Calculated properties

r²SCAN predicts that IrPd3Sc2Si4 in P-4m2 has an Ir quadrupolar coupling magnitude of 129 MHz and a highest zero-field quadrupole resonance frequency of the Ir nuclei of 64.4 MHz. r²SCAN+rVV10 gives AsN4Sr8 in F-43m a volume per atom of 27.7 A^3/atom. r²SCAN predicts that RbKIrF6 in P312 has an Ir spin moment magnitude (with SOC) of 0.06 μB. r²SCAN+SOC predicts that positive charge carriers (holes) in BaLi2Mg2Si2 in R-3m (remark: The undoped crystal's own electrons and holes change the coefficient by 10 μV/K or more up to 10²⁰ per cm³ at 300 K, up to 10²⁰ at 600 K and up to 10²⁰ at 900 K, and the second set's often at heavier doping and lower temperature too. Those values, of which some even have their sign reversed, hang on the overlap, and on giving electrons and holes the same relaxation time. r2SCAN can close a real gap. HSE06 gives these bands no gap) has a thermoelectric power (TEP) at 900 K with doping of 1e+20 per cubic centimetre of 3 μV/K. r²SCAN gives the 197Au Mössbauer spectrum of Hf6AuAs2 in P-62m a quadrupole splitting ΔE_Q of Au of 1.08 mm/s, a V_zz(Au) of 10.2 ×10²¹ V/m² and a η_Q(Au) of 0.00. r²SCAN+SOC gives positive charge carriers (holes) in strontium dodecahydro-closo-dodecaborate in P31c (remark: The holes are so heavy that they may hop rather than move in bands, which the calculation assumes) a (S²σ/τ)_max at T = 300 K of 17 ×10¹⁰ W/(m K² s), a (S²σ/τ)_max at T = 600 K of 16 ×10¹⁰ W/(m K² s) and a (S²σ/τ)_max at T = 900 K of 15 ×10¹⁰ W/(m K² s). r²SCAN predicts that IrNbP in Pnma has an Ir quadrupolar coupling magnitude of 84.2 MHz and a highest zero-field quadrupole resonance frequency of the Ir nuclei of 44.5 MHz. r²SCAN+rVV10 gives Pd2Si(10-10)/TaC(100) an interfacial work of separation of 2.14 J m⁻², a shortest interfacial contact distance of 2.00 Å and a work function of Pd2Si minus that of TaC of 1.07 eV. r²SCAN gives Bi2Ca8Ir in C2/m an average Bader charge of Ca of 1.13 e, an average Bader charge of Ir of -4.29 e and an average Bader charge of Bi of -2.37 e. r²SCAN gives the 197Au Mössbauer spectrum of Au2PtSn4 in C2/m a quadrupole splitting ΔE_Q of Au of -1.07 mm/s, a V_zz(Au) of -10.1 ×10²¹ V/m² and a η_Q(Au) of 0.18. r²SCAN predicts that Li3VO4·6H2O in R3 (evaluated at temperature T = 300 K) has a percentage contribution of four-phonon processes to the scattering of heat-carrying phonons of 10 and a percentage contribution of tunneling to thermal conductivity of 16. r²SCAN+U shifted to the HSE06 gap predicts that FeO6PdTe in P42nm has an index of refraction at 589 nm of 1.82. a learned potential predicts that a-As16Sb8Se76 (remark: the network and its density may be an artifact of the potential) has a mean coordination number of 2.253. r²SCAN predicts that SrTiGe2O7 in C2 has an rms vibrational amplitude of strontium along a single axis at T = 298 K of 0.088 Å, an rms vibrational amplitude of titanium along a single axis at T = 298 K of 0.067 Å, an rms vibrational amplitude of germanium along a single axis at T = 298 K of 0.064 Å and an rms vibrational amplitude of oxygen along a single axis at T = 298 K of 0.090 Å. r²SCAN with HSE06 band edges predicts that the point defect Ga_i in defect chalcopyrite zinc thiogallate (in the growth limit that most favours this defect) has a defect formation energy at mid-gap of 1.42 eV. r²SCAN predicts that Cu2Ga2SSe3 in C2 has an rms vibrational amplitude of copper along a single axis at T = 298 K of 0.123 Å, an rms vibrational amplitude of gallium along a single axis at T = 298 K of 0.095 Å, an rms vibrational amplitude of selenium along a single axis at T = 298 K of 0.092 Å and an rms vibrational amplitude of sulfur along a single axis at T = 298 K of 0.092 Å. r²SCAN+rVV10 with HSE06 band edges gives the Bi2O2Te(103)/NaBr(100) heterojunction a CBO (Bi2O2Te relative to NaBr) of -3.04 eV. G0W0@r²SCAN, plus r²SCAN's shift by spin-orbit coupling predicts that ceria (CeO2) (r2SCAN-optimized structure) has a computed E_gap of 3.18 eV. When it is measured, the band gap is 3.2 eV (cubic). r²SCAN+rVV10 gives (O2)RhF6 in P-1 a D(E_F) of 0.27 per eV per atom. r²SCAN+U predicts that inverse spinel CuFe2O4 in Imma has a minimum Fe–O interatomic distance of 1.87 Å and a minimum Cu–O interatomic distance of 1.97 Å. r²SCAN gives Ta3Nb2Au2 in P-1 a V_zz(Au) of -11.0 ×10²¹ V/m² and a η_Q(Au) of 0.67. r²SCAN+SOC predicts that Al8Fe4Y in I4/mmm has a magnetic anisotropy constant K of -0.11 MJ/m³ and a magnetocrystalline anisotropy energy of -0.031 meV per magnetic atom. r²SCAN gives the 197Au Mössbauer spectrum of Ag3AuSn6 in P21/c a quadrupole splitting ΔE_Q of Au of 0.59 mm/s, a V_zz(Au) of 5.32 ×10²¹ V/m² and a η_Q(Au) of 0.55. r²SCAN gives Ca6NZn2 in P21/c a N quadrupolar coupling magnitude of 0.148 MHz and a highest zero-field quadrupole resonance frequency of the N nuclei of 0.126 MHz.